Q: What does r²SCAN give for MgPt2 (space group C2/m)?
A: The platinum 5d density of states at the Fermi energy per eV per platinum atom is 0.60.

Task: estimate the r²SCAN result for orthorhombic LaRh<sub>2</sub>Si (space group Cmcm, no. 63).
Answer: lanthanum 5d density of states at the Fermi energy per eV per lanthanum atom 0.40, lanthanum 4f density of states at the Fermi energy per eV per lanthanum atom 0.054, rhodium 4d density of states at the Fermi energy per eV per rhodium atom 0.32 and silicon 3p density of states at the Fermi energy per eV per silicon atom 0.22

Task: estimate the r²SCAN result for orthorhombic Pd<sub>3</sub>Pt<sub>3</sub>In<sub>2</sub> (space group Pmmm, no. 47).
Answer: palladium 4d density of states at the Fermi energy per eV per palladium atom 0.74, platinum 5d density of states at the Fermi energy per eV per platinum atom 0.87, indium 5s density of states at the Fermi energy per eV per indium atom 0.18 and indium 5p density of states at the Fermi energy per eV per indium atom 0.12

Q: What does r2SCAN+rVV10 give for orthorhombic Tl<sub>4</sub>TeSe<sub>2</sub> (space group Cmcm, no. 63)?
A: The thallium 6s density of states at the Fermi energy per eV per thallium atom is 0.064, the thallium 6p density of states at the Fermi energy per eV per thallium atom is 0.039, the tellurium 5s density of states at the Fermi energy per eV per tellurium atom is 0.003, the tellurium 5p density of states at the Fermi energy per eV per tellurium atom is 0.25 and the selenium 4p density of states at the Fermi energy per eV per selenium atom is 0.12.

Task: estimate the r²SCAN result for hexagonal Y<sub>3</sub>Mg<sub>3</sub>IrZn<sub>2</sub> (space group P-62m, no. 189).
Answer: yttrium 4d density of states at the Fermi energy per eV per yttrium atom 1.82, iridium 5d density of states at the Fermi energy per eV per iridium atom 0.46 and zinc 3d density of states at the Fermi energy per eV per zinc atom 0.016

Q: What does r²SCAN give for orthorhombic Zr<sub>3</sub>TiBi<sub>2</sub> (space group Immm, no. 71)?
A: The zirconium 4d density of states at the Fermi energy per eV per zirconium atom is 0.59, the titanium 3d density of states at the Fermi energy per eV per titanium atom is 0.36, the bismuth 6s density of states at the Fermi energy per eV per bismuth atom is 0.006 and the bismuth 6p density of states at the Fermi energy per eV per bismuth atom is 0.066.

Task: estimate the r²SCAN result for monoclinic ScZr (space group C2/m, no. 12).
Answer: scandium 3d density of states at the Fermi energy per eV per scandium atom 1.16 and zirconium 4d density of states at the Fermi energy per eV per zirconium atom 0.91

Q: What does r²SCAN give for monoclinic Sc<sub>2</sub>TaWC<sub>4</sub> (space group P2/m, no. 10)?
A: The scandium 3d density of states at the Fermi energy per eV per scandium atom is 0.17, the tantalum 5d density of states at the Fermi energy per eV per tantalum atom is 0.29, the tungsten 5d density of states at the Fermi energy per eV per tungsten atom is 0.54 and the carbon 2p density of states at the Fermi energy per eV per carbon atom is 0.16.

Q: What does r²SCAN give for tetragonal Sr<sub>3</sub>AgO<sub>4</sub> (space group P4/mmm, no. 123)?
A: The silver 4d density of states at the Fermi energy per eV per silver atom is 0.24, the strontium 4d density of states at the Fermi energy per eV per strontium atom is 0.006 and the oxygen 2p density of states at the Fermi energy per eV per oxygen atom is 0.13.

Q: What does r²SCAN give for monoclinic CoPtGe (space group P2<sub>1</sub>/m, no. 11)?
A: The cobalt 3d density of states at the Fermi energy per eV per cobalt atom is 0.80, the platinum 5d density of states at the Fermi energy per eV per platinum atom is 0.22, the germanium 4s density of states at the Fermi energy per eV per germanium atom is 0.038 and the germanium 4p density of states at the Fermi energy per eV per germanium atom is 0.22.

Q: What does r²SCAN give for orthorhombic Cu<sub>4</sub>Ge (space group Imma, no. 74)?
A: The copper 3d density of states at the Fermi energy per eV per copper atom is 0.11, the germanium 4s density of states at the Fermi energy per eV per germanium atom is 0.089 and the germanium 4p density of states at the Fermi energy per eV per germanium atom is 0.50.

Q: What does r²SCAN give for orthorhombic LaRhPt (space group Imma, no. 74)?
A: The lanthanum 5d density of states at the Fermi energy per eV per lanthanum atom is 0.60, the lanthanum 4f density of states at the Fermi energy per eV per lanthanum atom is 0.087, the rhodium 4d density of states at the Fermi energy per eV per rhodium atom is 0.60 and the platinum 5d density of states at the Fermi energy per eV per platinum atom is 0.33.

Q: What does r²SCAN give for tetragonal Ca<sub>2</sub>LaMg (space group P4mm, no. 99)?
A: The calcium 3d density of states at the Fermi energy per eV per calcium atom is 0.52, the lanthanum 5d density of states at the Fermi energy per eV per lanthanum atom is 1.25 and the lanthanum 4f density of states at the Fermi energy per eV per lanthanum atom is 0.11.

Task: estimate the r²SCAN result for tetragonal AgAl<sub>2</sub> (space group P4/nmm, no. 129).
Answer: silver 4d density of states at the Fermi energy per eV per silver atom 0.040 and aluminum 3p density of states at the Fermi energy per eV per aluminum atom 0.24

Task: estimate the r²SCAN result for MnPd7As2 (space group I4/mmm).
Answer: manganese 3d density of states at the Fermi energy per eV per manganese atom 0.14, palladium 4d density of states at the Fermi energy per eV per palladium atom 0.25, arsenic 4s density of states at the Fermi energy per eV per arsenic atom 0.054 and arsenic 4p density of states at the Fermi energy per eV per arsenic atom 0.46

Q: What does r²SCAN give for tetragonal Ca<sub>2</sub>IrPt<sub>3</sub>Ga<sub>4</sub> (space group P-4m2, no. 115)?
A: The calcium 3d density of states at the Fermi energy per eV per calcium atom is 0.28, the iridium 5d density of states at the Fermi energy per eV per iridium atom is 0.28, the platinum 5d density of states at the Fermi energy per eV per platinum atom is 0.19, the gallium 4s density of states at the Fermi energy per eV per gallium atom is 0.067 and the gallium 4p density of states at the Fermi energy per eV per gallium atom is 0.36.

Task: estimate the r²SCAN result for Co3NiAs4 (space group Pm).
Answer: cobalt 3d density of states at the Fermi energy per eV per cobalt atom 0.49, nickel 3d density of states at the Fermi energy per eV per nickel atom 0.37, arsenic 4s density of states at the Fermi energy per eV per arsenic atom 0.038 and arsenic 4p density of states at the Fermi energy per eV per arsenic atom 0.21

Q: What does r²SCAN give for Li2HfAl9 (space group P4/mmm)?
A: The hafnium 5d density of states at the Fermi energy per eV per hafnium atom is 0.51 and the aluminum 3p density of states at the Fermi energy per eV per aluminum atom is 0.23.

Task: estimate the r²SCAN result for cubic Sc<sub>3</sub>PbC (space group Pm-3m, no. 221).
Answer: scandium 3d density of states at the Fermi energy per eV per scandium atom 0.80, lead 6s density of states at the Fermi energy per eV per lead atom 0.001, lead 6p density of states at the Fermi energy per eV per lead atom 0.009 and carbon 2p density of states at the Fermi energy per eV per carbon atom 0.035

Task: estimate the r²SCAN result for tetragonal SrIr<sub>2</sub>Sn<sub>2</sub> (space group I4/mmm, no. 139).
Answer: strontium 4d density of states at the Fermi energy per eV per strontium atom 0.46, iridium 5d density of states at the Fermi energy per eV per iridium atom 0.78, tin 5s density of states at the Fermi energy per eV per tin atom 0.051 and tin 5p density of states at the Fermi energy per eV per tin atom 0.35

Q: What does r²SCAN give for MgAu5Zn4 (space group P4/mmm)?
A: The gold 5d density of states at the Fermi energy per eV per gold atom is 0.050 and the zinc 3d density of states at the Fermi energy per eV per zinc atom is 0.004.

Q: What does r²SCAN give for monoclinic Co<sub>4</sub>IrS<sub>8</sub> (space group C2/m, no. 12)?
A: The cobalt 3d density of states at the Fermi energy per eV per cobalt atom is 0.13, the iridium 5d density of states at the Fermi energy per eV per iridium atom is 0.059 and the sulfur 3p density of states at the Fermi energy per eV per sulfur atom is 0.096.

Q: What does r²SCAN give for Zr6NbAu5 (space group Cmmm)?
A: The zirconium 4d density of states at the Fermi energy per eV per zirconium atom is 1.25, the niobium 4d density of states at the Fermi energy per eV per niobium atom is 0.75 and the gold 5d density of states at the Fermi energy per eV per gold atom is 0.16.

Task: estimate the r2SCAN+rVV10 result for orthorhombic Sr<sub>3</sub>Pd<sub>2</sub>Sb<sub>3</sub> (space group Cmcm, no. 63).
Answer: strontium 4d density of states at the Fermi energy per eV per strontium atom 0.18, palladium 4d density of states at the Fermi energy per eV per palladium atom 0.24, antimony 5s density of states at the Fermi energy per eV per antimony atom 0.019 and antimony 5p density of states at the Fermi energy per eV per antimony atom 0.34

Q: What does r²SCAN give for tetragonal Y<sub>2</sub>Sc<sub>2</sub>O (space group P4/mmm, no. 123)?
A: The yttrium 4d density of states at the Fermi energy per eV per yttrium atom is 0.98, the scandium 3d density of states at the Fermi energy per eV per scandium atom is 1.28 and the oxygen 2p density of states at the Fermi energy per eV per oxygen atom is 0.032.

Task: estimate the r²SCAN result for MgRh4Sn3 (space group I4/mmm).
Answer: rhodium 4d density of states at the Fermi energy per eV per rhodium atom 0.55, tin 5s density of states at the Fermi energy per eV per tin atom 0.091 and tin 5p density of states at the Fermi energy per eV per tin atom 0.27

Task: estimate the r2SCAN+rVV10 result for monoclinic Pb<sub>3</sub>Sn<sub>4</sub>S<sub>8</sub> (space group C2/m, no. 12).
Answer: lead 6s density of states at the Fermi energy per eV per lead atom 0.00, lead 6p density of states at the Fermi energy per eV per lead atom 0.001, tin 5s density of states at the Fermi energy per eV per tin atom 0.023, tin 5p density of states at the Fermi energy per eV per tin atom 0.004 and sulfur 3p density of states at the Fermi energy per eV per sulfur atom 0.017

Task: estimate the r²SCAN result for Sc8RuZn2 (space group C2/m).
Answer: scandium 3d density of states at the Fermi energy per eV per scandium atom 0.59, ruthenium 4d density of states at the Fermi energy per eV per ruthenium atom 0.17 and zinc 3d density of states at the Fermi energy per eV per zinc atom 0.013

Task: estimate the r²SCAN result for tetragonal MgPd<sub>14</sub>Sb (space group P4/mmm, no. 123).
Answer: palladium 4d density of states at the Fermi energy per eV per palladium atom 1.07, antimony 5s density of states at the Fermi energy per eV per antimony atom 0.098 and antimony 5p density of states at the Fermi energy per eV per antimony atom 0.33

Task: estimate the r²SCAN result for hexagonal ScAgGa (space group P6<sub>3</sub>/mmc, no. 194).
Answer: scandium 3d density of states at the Fermi energy per eV per scandium atom 1.09, silver 4d density of states at the Fermi energy per eV per silver atom 0.10, gallium 4s density of states at the Fermi energy per eV per gallium atom 0.019 and gallium 4p density of states at the Fermi energy per eV per gallium atom 0.42

Q: What does r²SCAN give for tetragonal BaCaMgSn<sub>2</sub> (space group I-4m2, no. 119)?
A: The barium 5d density of states at the Fermi energy per eV per barium atom is 0.16, the calcium 3d density of states at the Fermi energy per eV per calcium atom is 0.26, the tin 5s density of states at the Fermi energy per eV per tin atom is 0.015 and the tin 5p density of states at the Fermi energy per eV per tin atom is 0.24.

Task: estimate the r²SCAN result for trigonal LaScPd<sub>2</sub>Sn<sub>2</sub> (space group P-3m1, no. 164).
Answer: lanthanum 5d density of states at the Fermi energy per eV per lanthanum atom 0.56, lanthanum 4f density of states at the Fermi energy per eV per lanthanum atom 0.067, scandium 3d density of states at the Fermi energy per eV per scandium atom 0.38, palladium 4d density of states at the Fermi energy per eV per palladium atom 0.17, tin 5s density of states at the Fermi energy per eV per tin atom 0.011 and tin 5p density of states at the Fermi energy per eV per tin atom 0.33